Within DFT-r2SCAN, titanium at the hafnium position (Ti_Hf) in monoclinic hafnia (M_tot = 1 μ_B at q = -1, M_tot = 2 μ_B at q = -2) (remark: the host also self-traps holes; such energies were too low in their lab check) is found to have a vertical emission energy for radiative hole capture at charge state -2 of 3.71 eV.